Calculated properties

At the DFT-r2SCAN level, the (101) surface of Nd3NSe3 (space group Pnma) shows a surface energy per unit area of 0.5 J/m².

According to r2SCAN+rVV10, the (112) surface plane of LaCu2In2 (space group P4/nmm, #129) has a surface energy per unit area of 1.2 J/m².

According to DFT-r2SCAN, the (011) surface plane of Ba2Pd3 (space group Cmce, #64) has a surface energy per unit area of 0.7 J/m².

At the DFT-r2SCAN level, the (103) surface plane of PtSe (space group P4_2/mmc, #131) (remark: perhaps lowered by a distortion) shows a surface energy per unit area of 0.9 J/m².

According to r2SCAN+rVV10, the (10-2) surface plane of CsSbS2 (space group P2_1/c, #14) has a surface energy per unit area of 0.3 J/m².

At the DFT-r2SCAN level, the (131) surface plane of Zr3GeO (space group Cmcm, #63) shows a surface energy per unit area of 1.7 J/m².

According to r2SCAN+rVV10, the (102) surface plane of MnGa2Se4 (space group I-4, #82) has a surface energy per unit area of 0.7 J/m².

According to DFT-r2SCAN, the (11-21) surface plane of BaFe2Al9 (space group P6/mmm, #191) has a surface energy per unit area of 1.3 J/m².